Calculated properties

r²SCAN gives Au2Sr3 (space group R-3, #148) a highest mode slope of 3.7 cm-1/GPa, a highest mode Gruneisen parameter of 0.80, a least Gruneisen parameter of modes from 50 cm-1 of 0.5 and a bulk modulus of 29 GPa.